{"compound": "3C-SiC", "space_group": "F-43m", "system": "Zr on C's site, neutral, Zr relaxed off the site, like an interstitial beside a vacancy, 1e20 defects/cm³", "method": "r2SCAN + T-matrix and Boltzmann transport", "remark": "this method missed its lab check; may not be converged in the phonon mesh", "lattice thermal conductivity at 200 K [W/(m K)]": 181, "lattice thermal conductivity at 400 K [W/(m K)]": 121, "lattice thermal conductivity at 600 K [W/(m K)]": 93.6}